Computed values

ScPb2NbO6 [Amm2, orthorhombic], -1.5% biaxial strain in the (001) plane; BLYP; mean electron effective mass 1.03 m_e